{"formula": "RuCuAl₄", "sg": "P3m1", "xc": "DFT (PBEsol)", "B0 [GPa]": 116}